| Formula | Space group | Method | Result |
|---|---|---|---|
| C4N4NiZn | Cccm, orthorhombic | r²SCAN | ε∞ 2.81; lowest zone-centre optical mode frequency 17 cm^-1; max. Gamma-point phonon frequency (incl. LO/TO splitting) 2262 cm^-1 |
| Er3NiSi3 | C2/m, monoclinic | r²SCAN | crystallographic density Dx 8.07 g/cc; ΔE vs. competing phases 6 meV per atom; DOS at EF 0.54 per eV per atom |